First-principles data

AuIn2Mg (Cmcm) / r2SCAN meta-GGA / absorption cross section per unit volume of a small sphere in water from 400 to 700 nm: 9.1 μm²/μm³ / absorption cross section per unit volume of a small sphere in water from 700 to 1350 nm: 3.1 μm²/μm³